Q: What does r²SCAN give for CuNi9Sb2 (#123)?
A: The net spin magnetisation including spin-orbit coupling is 1.47 μB per formula unit.

Task: estimate the r²SCAN result for AlNb4Ta (#12).
Answer: g(E_F) 0.74 per eV per atom